Computed values

PET-OMat-S (machine-learned potential) gives a (100) slab of SrNiGeN (P4/nmm) (slab thickness = 7.5 Å) a surface energy of 1.01 J/m2.
r2SCAN meta-GGA predicts that a (100) slab of SrRhGe3 (I4mm) (slab thickness = 4.4 Å) has a surface energy of 0.92 J/m2.
r2SCAN meta-GGA gives a (110) slab of NiMoO4 (Cmcm) (slab thickness = 14.1 Å) a surface energy of 2.27 J/m2.
r2SCAN meta-GGA gives the (100) surface of Cu3In (I4/mmm) (3.8 Å film) a surface energy of 1.22 J/m2.
DFT (PBEsol) predicts that a (100) slab of SrMn2C2 (I4/mmm) (slab thickness = 7.1 Å) has a surface energy of 2.04 J/m2.
MACE-MPA-0 (machine-learned potential) gives the (11-20) surface of MoCoNi (P3m1) (5.2 Å film) a surface energy of 2.29 J/m2.
HSE06 hybrid DFT predicts that the (110) surface of PaO2 (Fm-3m) (5.7 Å film) (remark: doubtful: it includes the strain energy of another functional's geometry) has a surface energy of 1.44 J/m2.
SevenNet-l3i5 (machine-learned potential) gives a (11-20) slab of Mo2GaC (R3m) (slab thickness = 4.5 Å) a surface energy of 1.92 J/m2.